transition-state theory on r²SCAN+rVV10 gives the reaction O-H* + HfCpCl3 → O-HfCl3* + CpH (HfCpCl3 = trichloro(cyclopentadienyl)hafnium) on β-Si3N4(0001) with 6.0 OH/nm² and 6.0 NH/nm² (1.50 nm² cell, gas at 10 Pa) (remark: this method missed its lab check on sticking probabilities; includes a surface proton's move; the slab has a lower form; with estimated vibrations) a log10 of the net rate per site in s⁻¹, ignoring competing reactions (150 °C) of -7.6, a log10 of the net rate per site in s⁻¹, ignoring competing reactions (250 °C) of -6.5, a log10 of the net rate per site in s⁻¹, ignoring competing reactions (350 °C) of -5.8 and a log10 of the net rate per site in s⁻¹, ignoring competing reactions (450 °C) of -5.2.

transition-state theory on r²SCAN+rVV10 predicts that the reaction Mo(cht)(CO)2* + H2 → MoH(CO)2(cht·H)* on amorphous Al2O3 with 7.2 OH per nm², carrying the product of Mo(cht)(CO)3 → Mo(cht)(CO)2* + CO (1.11 nm² cell, gas at 10 Pa) (remark: not checked against measurements; a higher saddle may lie on the way; one patch of a glass that a learned potential made; the product can fall back, so it assumes a further step that takes 1 s; the slab has a lower form; with estimated vibrations) has a log10 of the net rate per site in s⁻¹, ignoring competing reactions (150 °C) of -17.1, a log10 of the net rate per site in s⁻¹, ignoring competing reactions (250 °C) of -15.8, a log10 of the net rate per site in s⁻¹, ignoring competing reactions (350 °C) of -14.9 and a log10 of the net rate per site in s⁻¹, ignoring competing reactions (450 °C) of -14.3.

transition-state theory on HSE06-D3(BJ)//r²SCAN+rVV10 predicts that the reaction O-H* + MoO2Br2 → O-MoO2Br* + HBr on Cu2O(100) with 5.6 bridging OH per nm² (a model of copper's native oxide) (1.43 nm² cell, gas at 10 Pa) (remark: r2SCAN+rVV10 missed its lab check on sticking probabilities; an electron probably moves on adsorption; the path was followed in a higher electronic state) has a log10 of the net rate per site in s⁻¹, ignoring competing reactions (150 °C) of 4.1, a log10 of the net rate per site in s⁻¹, ignoring competing reactions (250 °C) of 4.1, a log10 of the net rate per site in s⁻¹, ignoring competing reactions (350 °C) of 3.9 and a log10 of the net rate per site in s⁻¹, ignoring competing reactions (450 °C) of 3.6.

transition-state theory on optB88-vdW//r²SCAN+rVV10 gives the reaction O-[C4H12NSi]* + HfCl4 → O-HfCl3* + [C4H12NSi]Cl at a full inhibitor layer of bis(dimethylamino)dimethylsilane (bound by SiMe2(NMe2)2 + H* → SiC4H12N* + C2H7N; 2.1 per nm²) on amorphous SiO2 with 4.1 OH per nm² (1.45 nm² cell, gas at 10 Pa) (remark: not checked against measurements; from a constrained structure, not a true saddle; one patch of a glass that a learned potential made; other bonds change too; the slab has a lower form; with estimated vibrations) a log10 of the net rate per site in s⁻¹, ignoring competing reactions (150 °C) of -3.9, a log10 of the net rate per site in s⁻¹, ignoring competing reactions (250 °C) of -3.4 and a log10 of the net rate per site in s⁻¹, ignoring competing reactions (350 °C) of -3.0.

transition-state theory on optB88-vdW//r²SCAN+rVV10 gives the reaction Ru(EtCp)2 → C14H17Ru* + H* (by C-H scission; Ru(EtCp)2 = bis(ethylcyclopentadienyl)ruthenium) at a full inhibitor layer of butanethiol (bound by BuSH → C4H9S* + ½ H2; 6.1 per nm²) on bare Cu(111) (1.48 nm² cell, gas at 10 Pa) (remark: not checked against measurements; a surface atom is drawn up, over an unknown barrier; from a constrained structure, not a true saddle; the final products' energy is unknown; with estimated vibrations) a log10 of the net rate per site in s⁻¹, ignoring competing reactions (150 °C) of -29.5, a log10 of the net rate per site in s⁻¹, ignoring competing reactions (250 °C) of -24.0 and a log10 of the net rate per site in s⁻¹, ignoring competing reactions (350 °C) of -20.2.

transition-state theory on optB88-vdW//r²SCAN+rVV10 predicts that the reaction AcOH → OAc* + H* (by O-H scission; AcOH = acetic acid) on a-TiO2 with an OH site density of 4.1 sites/nm² (1.46 nm² cell, gas at 10 Pa) (remark: r2SCAN+rVV10 missed its lab check on sticking probabilities; one patch of a glass that a learned potential made; the product can fall back, so it assumes a further step that takes 1 s; with estimated vibrations) has a log10 of the net rate per site in s⁻¹, ignoring competing reactions (150 °C) of -1.8, a log10 of the net rate per site in s⁻¹, ignoring competing reactions (250 °C) of -3.7, a log10 of the net rate per site in s⁻¹, ignoring competing reactions (350 °C) of -5.5 and a log10 of the net rate per site in s⁻¹, ignoring competing reactions (450 °C) of -6.7.

transition-state theory on rev-vdW-DF2//r²SCAN+rVV10 gives the reaction O-[C3H7Cl2Si]* + Hf(NMe2)4 → O-Hf(NMe2)3* + [C3H7Cl2Si]NMe2* (Hf(NMe2)4 = tetrakis(dimethylamido)hafnium) at a full inhibitor layer of trichloro(propyl)silane (bound by Si(nPr)Cl3 + H* → SiC3H7Cl2* + HCl; 2.5 per nm²), less one molecule per cell, on amorphous HfO2 with 6.7 OH per nm² (1.19 nm² cell, gas at 10 Pa) (remark: not checked against measurements; a by-product's leaving isn't counted; a higher saddle may lie on the way; an unconfirmed saddle; one patch of a glass that a learned potential made; the product can fall back, so it assumes a further step that takes 1 s; with estimated vibrations) a log10 of the net rate per site in s⁻¹, ignoring competing reactions (150 °C) of -13.9, a log10 of the net rate per site in s⁻¹, ignoring competing reactions (250 °C) of -15.2 and a log10 of the net rate per site in s⁻¹, ignoring competing reactions (350 °C) of -16.1.

transition-state theory on optB88-vdW//r²SCAN+rVV10 gives the reaction Ru(dmbd)(CO)3 → Ru(dmbd)(CO)2* + CO* (Ru(dmbd)(CO)3 = tricarbonyl(2,3-dimethylbutadiene)ruthenium) at a full inhibitor layer of pyridine (bound by pyridine → pyridine*; 2.5 per nm²) on clean Ru(0001) (1.57 nm² cell, gas at 10 Pa) (remark: not checked against measurements; from a constrained structure, not a true saddle; other bonds change too; the inhibitors move aside, over an unknown barrier; the rate leaves out the wait in a deeper state, so may be far too fast; the top may be a constrained point on the way into the layer; with estimated vibrations) a log10 of the net rate per site in s⁻¹, ignoring competing reactions (150 °C) of -11.0, a log10 of the net rate per site in s⁻¹, ignoring competing reactions (250 °C) of -9.4 and a log10 of the net rate per site in s⁻¹, ignoring competing reactions (350 °C) of -8.3.

transition-state theory on optB88-vdW//r²SCAN+rVV10 gives the reaction [C2H3O2]* + MoCl5 → Cl* + [C2H3O2]MoCl4* at a full inhibitor layer of acetic acid (bound by AcOH + OH* → C2H3O2* + H2O; 4.5 per nm²) on m-ZrO2(-111) hydroxylated with 4.5 bridging OH nm⁻² (1.33 nm² cell, gas at 10 Pa) (remark: not checked against measurements; an unconfirmed saddle; in the adsorbed product the ligand only bridges to the surface; other bonds change too; the product can fall back, so it assumes a further step that takes 1 s; with estimated vibrations) a log10 of the net rate per site in s⁻¹, ignoring competing reactions (250 °C) of -5.3, a log10 of the net rate per site in s⁻¹, ignoring competing reactions (400 °C) of -7.2 and a log10 of the net rate per site in s⁻¹, ignoring competing reactions (550 °C) of -8.4.

transition-state theory on r²SCAN+rVV10 gives the reaction [C2H3O2]* + Ru(C6H6)(chd) → [C2H3O2]Ru(C6H6)* + chd (Ru(C6H6)(chd) = (benzene)(1,3-cyclohexadiene)ruthenium) at a full inhibitor layer of acetic acid (bound by AcOH → C2H3O2* + ½ H2; 5.6 per nm²), less one molecule per cell, on TiN (100), bare (1.78 nm² cell, gas at 10 Pa) (remark: not checked against measurements; from a constrained structure, not a true saddle; its electronic state is in doubt; the final products' energy is unknown; with estimated vibrations) a log10 of the net rate per site in s⁻¹, ignoring competing reactions (150 °C) of -39.6, a log10 of the net rate per site in s⁻¹, ignoring competing reactions (250 °C) of -32.2 and a log10 of the net rate per site in s⁻¹, ignoring competing reactions (350 °C) of -27.2.

transition-state theory on optB88-vdW//r²SCAN+rVV10 predicts that the reaction RuCp2 → Ru(C5H5)* + C5H5* (RuCp2 = bis(cyclopentadienyl)ruthenium) on bare W(110) (1.13 nm² cell, gas at 10 Pa) (remark: r2SCAN+rVV10 missed its lab check on sticking probabilities; a higher saddle may lie on the way; crowded by its periodic images; the adsorbed molecule has a nearly broken bond) has a log10 of the net rate per site in s⁻¹, ignoring competing reactions (150 °C) of 4.2, a log10 of the net rate per site in s⁻¹, ignoring competing reactions (250 °C) of 4.2, a log10 of the net rate per site in s⁻¹, ignoring competing reactions (350 °C) of 4.1 and a log10 of the net rate per site in s⁻¹, ignoring competing reactions (450 °C) of 4.1.

transition-state theory on optB88-vdW//r²SCAN+rVV10 gives the reaction Ru(EtCp)2 → Ru(EtCp)* + EtCp* (Ru(EtCp)2 = bis(ethylcyclopentadienyl)ruthenium) at a full inhibitor layer of butanethiol (bound by BuSH → C4H9S* + ½ H2; 5.9 per nm²), less one molecule per cell, on clean Mo(110) (1.54 nm² cell, gas at 10 Pa) (remark: not checked against measurements; a product has no bond to the surface, and might desorb; from a constrained structure, not a true saddle; the inhibitors move aside, over an unknown barrier; the top may be a constrained point on the way into the layer; with estimated vibrations) a log10 of the net rate per site in s⁻¹, ignoring competing reactions (150 °C) of -30.5, a log10 of the net rate per site in s⁻¹, ignoring competing reactions (250 °C) of -25.0 and a log10 of the net rate per site in s⁻¹, ignoring competing reactions (350 °C) of -21.2.

transition-state theory on optB88-vdW//r²SCAN+rVV10 predicts that the reaction MoCl5 → MoCl4* + Cl* at a full inhibitor layer of (dimethylamino)trimethylsilane (bound by SiMe3(NMe2) + H* → SiC3H9* + C2H7N; 2.7 per nm²), less one molecule per cell, on W native oxide, modeled as a-WO3 with 4.1 OH/nm² (1.46 nm² cell, gas at 10 Pa) (remark: not checked against measurements; from a constrained structure, not a true saddle; one patch of a glass that a learned potential made; the product can fall back, so it assumes a further step that takes 1 s; with estimated vibrations) has a log10 of the net rate per site in s⁻¹, ignoring competing reactions (250 °C) of -4.0, a log10 of the net rate per site in s⁻¹, ignoring competing reactions (400 °C) of -6.1 and a log10 of the net rate per site in s⁻¹, ignoring competing reactions (550 °C) of -7.5.

transition-state theory on HSE06-D3(BJ)//r²SCAN+rVV10 predicts that the reaction butanal → C4H8O(H)* (in which the surface's Si-H bond parts, with what it took from the surface in brackets) on Si(100)-(2×1), with one H on each dimer atom (1.18 nm² cell, gas at 10 Pa) (remark: r2SCAN+rVV10 missed its lab check on sticking probabilities; with estimated vibrations) has a log10 of the net rate per site in s⁻¹, ignoring competing reactions (150 °C) of -11.5, a log10 of the net rate per site in s⁻¹, ignoring competing reactions (250 °C) of -9.4, a log10 of the net rate per site in s⁻¹, ignoring competing reactions (350 °C) of -8.0 and a log10 of the net rate per site in s⁻¹, ignoring competing reactions (450 °C) of -7.0.

transition-state theory on HSE06-D3(BJ)//r²SCAN+rVV10 gives the reaction MoCl5 → MoCl4* + Cl* at a full inhibitor layer of acetic acid (bound by AcOH + OH* → C2H3O2* + H2O; 5.7 per nm²), less one molecule per cell, on Co native oxide surface model: wurtzite CoO(0001), 5.7 OH/nm², all bridging (1.40 nm² cell, gas at 10 Pa) (remark: not checked against measurements; from a constrained structure, not a true saddle; in the adsorbed product the ligand only bridges to the surface; its electronic state is in doubt; other bonds change too; the rate leaves out the wait in a deeper state, so may be far too fast; the top may be a constrained point on the way into the layer; with estimated vibrations) a log10 of the net rate per site in s⁻¹, ignoring competing reactions (250 °C) of 1.4, a log10 of the net rate per site in s⁻¹, ignoring competing reactions (400 °C) of 1.1 and a log10 of the net rate per site in s⁻¹, ignoring competing reactions (550 °C) of 0.9.